Calculated properties

- Ta2Re2SeTe7 (P3m1), at 4.5 GPa: r2SCAN+rVV10 volumetric strain -8.548 %
- PbCdSeTe (R3m, no. 160), 2 GPa: DFT-PBE volumetric strain -3.770 %
- WMoSeTe3 (P3m1, no. 156), 2 GPa: rev-vdW-DF2 volumetric strain -4.213 %
- LiInCl4 (R-3m), at 4 GPa: DFT-PBEsol volumetric strain -8.855 %
- YInSc2O6 (R32), at 16 GPa: DFT-PBEsol volumetric strain -8.320 %
- hexagonal Mg2Ni (P6222, no. 180), 5 GPa: DFT-PBE volumetric strain -6.412 %
- BaSnO2S (P4/mmm, no. 123), 2.5 GPa: DFT-PBE volumetric strain -2.719 %
- LiSbHf2O6 (I-42m, no. 121), 4 GPa: DFT-PBEsol volumetric strain -2.303 %
- Cu2PbPAs (P4mm), at 8 GPa: DFT-PBE volumetric strain -10.55 %
- WMoS2Se2 (P3m1), at 1 GPa: PBE+D3(BJ) volumetric strain -1.798 %
- Sr2CoVO6 (P4/mmm), at 16 GPa: DFT-PBEsol volumetric strain -7.418 %
- δ′-niobium mononitride (P63/mmc, no. 194), 20 GPa: DFT-PBE volumetric strain -5.446 %
- WCu5 (P6322, no. 182), 6 GPa: DFT-r2SCAN volumetric strain -2.926 %
- InGaSeS (P3m1, no. 156), 4 GPa: PBE+D3(BJ) volumetric strain -9.031 %
- LaNi2Sn2 (I4/mmm, no. 139), 8 GPa: DFT-r2SCAN volumetric strain -6.836 %
- MgSnGe2O4 (I4mm, no. 107), 0.5 GPa: rev-vdW-DF2 volumetric strain -1.018 %